HSEsol predicts that a (110)-oriented MnCoPtGa surface [F-43m] (4.2 Å thick layer) has a calculated band gap of 0.00 eV.